Computed values

amorphous SiO2 surface with an OH density of 4.1 nm⁻², reaction O-H* + Ru(EtCp)2 → O-Ru(EtCp)* + EtCpH (Ru(EtCp)2 = bis(ethylcyclopentadienyl)ruthenium) at a full inhibitor layer of trimethoxy(phenyl)silane (bound by SiPh(OMe)3 + H* → SiC8H11O2* + CH4O; 2.1 per nm²), 1.45 nm² cell, gas at 10 Pa by transition-state theory on optB88-vdW//r2SCAN+rVV10 (remark: not checked against measurements; one patch of a glass that a learned potential made; the slab has a lower form; with estimated vibrations) → lg(r_net / s⁻¹) per site, competing pathways excluded, T = 150 °C -25.0, lg(r_net / s⁻¹) per site, competing pathways excluded, T = 250 °C -20.9, lg(r_net / s⁻¹) per site, competing pathways excluded, T = 350 °C -18.0